With r2SCAN+rVV10, we obtain for Pnnm RuSb2(101) on Fm-3m Rb2PtCl6(100) a work of separation of 0.447 J/m², a shortest distance across of 2.49 Å and an interface dipole of 1.22 eV.
With r2SCAN+rVV10 with HSE06 band edges, we obtain for the Na2Se(110)/SrNiF6(10-10) interface a valence offset (film less substrate) of 3.16 eV and a conduction offset (film less substrate) of 2.27 eV.
With r2SCAN+rVV10, we obtain for a film of Al(111) on Y6WO12(10-11) (remark: this method failed a lab check: work of separation) a work of separation of 1.38 J/m².
With r2SCAN+rVV10, we obtain for a film of NaRhO2(0001) on Tm2O2S(0001) a work of separation of 0.428 J/m², a shortest distance across of 2.45 Å and an interface dipole of -0.391 eV.
With r2SCAN+rVV10, we obtain for a film of VRh3(110) on BAsO4(100) a shortest distance across of 1.67 Å and an interface dipole of -1.77 eV.
Calculations on Pm-3n Nb3Ge(110) on F-43m BN(110) with r2SCAN+rVV10 yield a shortest distance across of 2.12 Å and an interface dipole of -1.45 eV.
Calculations on a film of TiN(100) on Rb2P3(011), coincidence cell 2 with r2SCAN+rVV10 yield a shortest distance across of 2.64 Å and an interface dipole of 0.919 eV.
Calculations on Al with Mg in solid solution (850 K) with DFT (r2SCAN) yield a free energy of segregation to grain boundaries of -0.316 eV, a segregation energy at the deepest site of -0.421 eV and a volume added per dissolved atom of 5.55 Å³.
Calculations on a film of LuTaO4(010) on TiS2(0001) with r2SCAN+rVV10 yield a work of separation of 0.256 J/m², a shortest distance across of 2.94 Å and an interface dipole of -0.0660 eV.
With r2SCAN+rVV10, we obtain for a film of V(110) on As2Se3(010) (remark: this method failed a lab check: work of separation) a work of separation of 2.94 J/m².
Calculations on P-3m1 HfTe2(0001) on P63/mmc Ru(0001) with r2SCAN+rVV10 yield a work of separation of 1.41 J/m², a shortest distance across of 2.60 Å and a contact potential of -0.213 eV.
With DFT (r2SCAN), we obtain for Ag with Sb in solid solution (450 K) a free energy of segregation to grain boundaries of -0.241 eV, a segregation energy at the deepest site of -0.431 eV and a volume added per dissolved atom of 8.05 Å³.